Calculated properties

crystal & symmetry & system & method & remark & result \\
\hline
bond-breaking step MoO2Cl2* → MoO2Cl* + chlorine adatom on molybdenum (110) with a preadsorbed C2H5 density of 3.6 nm⁻² & - & A = 1.12 nm² & harmonic transition-state theory on optB88-vdW//rev-vdW-DF2 & the same calculation in rev-vdW-DF2 missed its lab check on clean surfaces' barriers; the layer rearranges into a higher form than its reference, and a lower one may exist; it may split as it lands; no saddle, and the path may rise further; may be too fast, as any rise to the separated fragments isn't counted & log10 of the forward rate constant in s⁻¹ at 200 °C 10.0; log10 of the forward rate constant in s⁻¹ at 300 °C 10.5; log10 of the forward rate constant in s⁻¹ at 400 °C 10.9 \\
zinc-blende-phase Al0.75Sc0.25N alloyed with As on 8.33% of the anion sublattice & - & fully relaxed, single Al36Sc12N44As4 SQS & r²SCAN+rVV10 & - & effective coordination number (ECN) of Al 3.7; average length of bonds to Al 1.912 Å; effective coordination number (ECN) of Sc 3.8; average length of bonds to Sc 2.104 Å; effective coordination number (ECN) of N 3.8; average length of bonds to N 1.938 Å \\
an O vacancy near the interface of amorphous SiO2 on β-Ga2O3(-201) & - & 5.7 Å into the amorphous SiO2 from interface 1, at a site bonded to 2 Si & TASK & one site in one model; a metastable level in HSE06; not converged with the cell's size; the same calculation in HSE06 missed its lab check & ε(+2/+1) above the β-Ga2O3 valence band maximum 2.16 eV \\
α-phase Ga2O3 (space group R-3c) with 3.12% of the Ga atoms replaced by Ta (1.3×10²¹ cm⁻³) & - & q = 0 dopants in a periodic supercell, undoped-host r2SCAN lattice parameters, 1 site symmetry, scalar-relativistic & r²SCAN & not checked against measurements; another form is close in energy, and other methods may prefer it; one dopant per cell can't show mixed charge states & number of conduction electrons per impurity atom 1 \\
(100)-oriented Si slab with a 2×1 reconstruction and every dimer atom singly terminated by H & - & one impact of a neutral 50 eV Ar atom, impact at θi = 75°, aimed 1.61 Å off H lying 1.4 Å above the top and 0.75 Å off H lying 1.4 Å above the top, slab held at 0 K, depths counted downward from the highest host atom, negative above it & r²SCAN molecular dynamics & one trajectory, not a mean & projectile depth at 0.8 fs -4.22 Å; projectile depth at 5 fs -4.05 Å; projectile depth at 9.2 fs -3.88 Å; projectile depth at 13.4 fs -3.71 Å; projectile depth at 17.6 fs -3.55 Å; projectile depth at 21.7 fs -3.38 Å \\
AlF3/α-AlF3(01-12) with one AlF3 unit added & - & ligand transfer F* + B(CH3)3 → CH3* + BF(CH3)2, which hands CH3 to the added Al atom (originally bonded to 5 F), cell area 1.92 nm² & ωB97M-V//r²SCAN+rVV10 & not checked against measurements; the product has a lower form & reaction energy at infinite separation of both reactants and products 0.54 eV; desorption energy of the volatile product 0.64 eV \\
[Cu(C3H5O3)(H2O)2] dissolved in water & - & distorted T-shaped, singlet, ligand bound by 1 carboxyl O, protonated at alcohol O; ligand, in any protonation state: L-lactate & B3LYP-D4/C-PCM with no outer waters & - & r(Cu–O_carboxyl) 1.917 Å; shortest Cu–OH2 bond length 1.966 Å; maximum Cu–O(water) bond length 2.366 Å \\
Al4Sb3As & P-43m & vanadium at the aluminum position, chemically ordered alloy & DD-RSH-CAM & this method missed its lab check & max. stable charge state q 0.00 e; lowest thermodynamically stable charge state -1 e \\
gas-phase silylation reaction InF3 + Si2Cl6 → In(SiCl3)F2 + SiCl3F & - & - & ωB97X-D3(BJ) & - & interatomic distance R(In-Si) of the newly created bond in the first product 2.51 Å; Mayer bond order of the first product's new indium–silicon bond 0.89; charge on In in the first product from Hirshfeld population analysis 0.68 e; d(Si–F) of the new bond in the second product 1.58 Å; Mayer bond index for the Si-F bond formed in the second product 1.18; Hirshfeld charge at the Si center of the second product 0.42 e \\
gaseous TiF(NMe2) & - & name: (dimethylamido)fluorotitanium & G0W0@ωB97X-D3(BJ)//ωB97X-D3(BJ) & not checked against measurements & binding energy of occupied level 1, counted from the highest, with levels of like energy grouped 6.7 eV; binding energy of occupied level 2, counted from the highest, with levels of like energy grouped 7.8 eV; binding energy of occupied level 3, counted from the highest, with levels of like energy grouped 8.7 eV; binding energy of occupied level 4, counted from the highest, with levels of like energy grouped 11.3 eV; binding energy of occupied level 5, counted from the highest, with levels of like energy grouped 13.4 eV; binding energy of occupied level 6, counted from the highest, with levels of like energy grouped 13.5 eV \\
fluorinated bixbyite In2O3(111) bearing 3.4 F per nm² in bridging sites & - & recoil ejection of F from the surface, kick 50° from the outward normal at a random open azimuth to the outermost F, which has 2 F-In bonds to the surface, 1.78 nm² cell at 0 K & HSE06 on r²SCAN geometries & not checked against measurements & energy to remove a neutral F atom to infinity without relaxation 5.11 eV \\
(0001) face of bare cobalt & - & ordered monolayer of the phosphonic acid C10H6F17O3P (R-PO(OH)2 → RPO3* + H2, R = 1H,1H,2H,2H-perfluorodecyl), 3.81 × 10¹⁴ molecules/cm², 2 per cell & BEEF-vdW on rev-vdW-DF2 geometries & not checked against measurements; uncertain by about 0.2 μB & change in slab spin moment due to the molecular overlayer (ferromagnetic state) 0.3 μB per molecule \\
rock salt Zn0.67Mg0.33O with Se on 2.08% of the anion sites & - & fully relaxed, single Zn32Mg16O47Se SQS & LDA & the same calculation in r2SCAN+rVV10 missed its lab check & relative energy (wurtzite phase = 0) 84.6 meV per formula unit \\
a-InGaZnO (In:Ga:Zn = 2:3:1) & - & In atom (with a share of the trapped electrons; neighbours O at 2.16, 2.21 and 2.33 Å; H at 1.91 Å; nearest metal Ga at 2.55 Å; 1.74 Å from the defect) at an O vacancy holding one H (charge -1; as H on metal; the missing O was bonded to 2 In, 1 Ga and 1 Zn; nearest metals In at 1.7 Å, Zn at 2.2 Å, Ga at 2.3 Å, In at 3.1 Å and Ga at 3.4 Å) & r²SCAN & a learned potential made the glass; it may ionize in a larger cell; metals trap two of the electrons, and in HSE06 such forms are almost never as stable as charge +1 & change in atomic-sphere s occupancy Δns (same atom, with the defect minus without) 0.14 \\
ABC-type ZrF4/SiH4/H2 thermal ALD process for ZrSi2 on Si-terminated ZrSi2(021) (axes c < a < b) & - & doses: 10 Pa for 2 s then 100 Pa for 10 s then 100 Pa for 10 s, with 5 s purges & a mean-field microkinetic model on optB88-vdW//rev-vdW-DF2 (worse than guessing on published processes) & this model missed its lab check; some by-products' volatility is assumed & onset temperature of the ALD window in a scan from 50 to 400 °C 325 °C; highest temperature of the ALD window, scanned from 50 to 400 °C 400 °C \\
clean (111) surface of Cu & - & reaction C5H5* + H* → CpH (ligand's removal by adsorbed hydrogen; following CpH → C5H5* + H*), surface supercell of 0.88 nm² & r²SCAN+rVV10 & - & q_Bader of the reacting H atom at the TS -0.09 e \\
aluminum monophosphide & F-43m & O_P at the ISF on the (111) plane, net charge +1 e & r²SCAN (VASP) & - & Q_Bader(O), site nearest the fault plane -1.7 e; closest oxygen–aluminum contact at the position nearest the plane of the fault 1.925 Å; off-center displacement of O at the site closest to the fault plane 0.55 Å; oxygen Bader net charge away from the fault (bulk-like site) -1.7 e; shortest O–Al bond length far from the fault 1.928 Å; off-center displacement of O far from the fault 0.52 Å \\
NbAl3 & I4/mmm & interstitial N, most stable site, N next to 5 Al and 1 Nb, N taken from N2 gas & PBEsol on rescaled r²SCAN geometries & not checked against measurements & energy of solution ΔE_sol (ZPE not included) 0.49 eV; solution energy E_sol with r²SCAN ZPE 0.51 eV \\
a-InGaZnO (In:Ga:Zn = 2:1:2) & - & O atom (bonded to 2 In and 1 Ga; 2.90 Å from the defect) at interstitial H (charge -1; as a hydroxyl; nearest metals Zn at 2.4 Å, Zn at 2.5 Å, In at 2.7 Å, In at 2.9 Å and In at 3.0 Å) & r²SCAN & such values missed their lab check; a learned potential made the glass; it may ionize in a larger cell; metals trap two of the electrons, and in HSE06 such forms are almost never as stable as charge +1; includes a lasting rearrangement of the glass & ¹⁷O quadrupolar coupling constant C_Q 6.00 MHz; asymmetry ηQ of the quadrupole coupling tensor 0.29 \\
gaseous NbFCl4 & - & name: tetrachlorofluoroniobium & G0W0@ωB97X-D3(BJ)//ωB97X-D3(BJ) & not checked against measurements & binding energy of occupied level 1, counted from the highest, with levels of like energy grouped 11.6 eV; binding energy of occupied level 2, counted from the highest, with levels of like energy grouped 12.4 eV; binding energy of occupied level 3, counted from the highest, with levels of like energy grouped 12.5 eV; binding energy of occupied level 4, counted from the highest, with levels of like energy grouped 12.8 eV; binding energy of occupied level 5, counted from the highest, with levels of like energy grouped 13.4 eV; binding energy of occupied level 6, counted from the highest, with levels of like energy grouped 14.4 eV \\
zinc-blende SiGe & F-43m & zinc at the silicon position (Zn_{Si}), ordered alloy, total magnetic moment 2 μB for q = 0 and 1 μB for q = -1 & r²SCAN & the spin is unsure; depends on the cell's size; from an extrapolated curve; such values missed their lab check & ΔE_rel at q = -1, initial geometry q = 0 0.02 eV; Huang-Rhys parameter for charge state -1, from the relaxed geometry of charge state 0 1.1 \\
bare GaN(10-10) & - & ordered monolayer of the carboxylic acid C5H10O2 (R-COOH → RCOO* + H*, R = butyl, H* on a surface anion), 3.04 molecules per nm², 1 per cell & BEEF-vdW on rev-vdW-DF2 geometries & this kind of calculation missed its lab check; such changes were mostly too negative & change in work function after coating, taken as the vacuum-level step with band bending neglected -1.30 eV \\
α-cristobalite SiO2(101) with 4.9 NH2 per 100 Å² & - & etch step (*O)SiF3 + HF(g) + H2O(g) → *OH + H2O(g) + SiF4(g) (HF breaking the last Si-O back bond, with H2O as the proton's relay; once the site has reacted with 2 HF), in-plane cell area of 1.63 nm² & rev-vdW-DF2//r²SCAN+rVV10 & r2SCAN+rVV10 missed its lab check on barriers; a higher saddle may lie on the way; a lower path may exist; the saddle covers only a later part of the step; the surface is metastable, as it has a lower form & ETS (relative to separated reactants) -0.39 eV \\
the gas-phase ligand exchange Hf(CH3O)4 + GeH4 → HfH(CH3O)3 + GeH3OCH3 & - & - & ωB97X-D3(BJ) & - & internuclear separation of the reacting Hf–O bond in the first reactant 1.93 Å; Mayer bond order of the reacting Hf-O bond in the first reactant 0.98; Hirshfeld atomic charge on hafnium in reactant 1 0.88 e; second reactant's reacting Ge–H bond length 1.53 Å; BO_Mayer(Ge–H) of the reacting bond in reactant 2 0.96; Hirshfeld partial charge on the Ge atom of the second reactant 0.24 e \\
the gas-phase dissociation SiMe3(OtBu) → SiMe2(OtBu) + CH3 & - & - & CCSD(T)//ωB97X-D3(BJ) & not checked against measurements & 0 K bond dissociation energy 3.96 eV \\
zirconium(IV) silicate & I4_1/amd & barium at the zirconium position (Ba_{Zr}), μi = μi(pure element) for every species & r²SCAN with HSE06 band edges & not checked against measurements & defect formation energy with EF halfway between the VBM and CBM 6.73 eV; lowest-formation-energy charge state at midgap -2 e \\
gas-phase abstraction Si(CH3)3(N(CH3)2) + O → Si(CH3)3(N(CH2)(CH3)) + OH & - & - & ωB97X-D3(BJ) & - & triplet-path activation entropy from the free reactants (298 K, 1 bar) -113.5 J/(mol K); zero-point energy contribution to the activation enthalpy relative to the separated reactants on the triplet pathway -1.4 kJ mol⁻¹ \\
a-GaZnO (Ga:Zn = 1:2) & - & Ga atom (bonded to 4 O; 3.00 Å from the defect) at interstitial H (charge +1; as a hydroxyl; nearest metals Zn at 2.2 Å, Ga at 2.5 Å, Zn at 2.5 Å, Zn at 2.9 Å and Ga at 3.0 Å) & r²SCAN & not checked against measurements; a learned potential made the glass; without the cell's charged background, about 0.2 eV higher per unit of positive charge; with the core hole its sign may differ & Ga 1s BE shift (initial state only) vs. mean Ga BE of the defect-free film -0.41 eV; initial-state Ga 1s core-level shift (CLS) from the same atom's binding energy in the pristine structure 0.20 eV \\
SiH2Cl2 on the AlN(0001) surface with 3/4 ML OH and 1/4 ML H2O on the top Al atoms & - & molecularly adsorbed at 1.00 per nm² & r²SCAN+rVV10 & not checked against measurements; the slab has an unscreened polarization field; the surface is metastable, as it has a lower form; at best metastable, as a reacted form is lower in r2SCAN+rVV10; a bond of the surface opens & adsorption energy E_ads (negative = exothermic) -0.67 eV \\
amorphous SiO2 with one OH group to six Si (modelled as Si36O75H6) & - & reaction Si-OH + H2S → Si-SH + H2O of one molecule with one Si-OH bond, at one 1.61 Å bond picked for a low transition state, with the attacked Si bonded to 4 O, and the leaving O to 1 H and 1 Si at an angle of 119° to the bond & PBE0-D3(BJ) on r²SCAN+rVV10 geometries & the glass is a bond-switching model & computed E_LUMO − E_HOMO at Γ for the starting cell without the molecule 8.08 eV; computed Γ–Γ gap of the periodic cell at the reactant-complex geometry 6.07 eV; computed Γ–Γ gap of the periodic cell in the product configuration 6.72 eV \\
hydroxylated α-Al2O3(0001), with 15.3 bridging OH per nm² & - & reaction O-TaCl4* + H2O → O-TaCl3(OH)* + HCl (co-reactant's ligand exchange; following O-H* + TaCl5 → O-TaCl4* + HCl; the grafted Ta is bonded to one O and two OH of the surface), 1.37 nm² cell & HSE06-D3(BJ)//r²SCAN+rVV10 & not checked against measurements & reactant adsorption energy (negative if bound) -0.71 eV; energy of reaction ΔEr (reactants and products both separated) 0.21 eV; energy of the separated products relative to the separated reactants for the best site identified 0.12 eV \\
the reaction Ir(CH2CHCH2)(CO)3* + O* → Ir(CH2CHCH2)(CO)2* + CO2* on Ir(211) & - & - & rev-vdW-DF2 & this method missed its lab check & Ea relative to separately adsorbed reactants 0.73 eV \\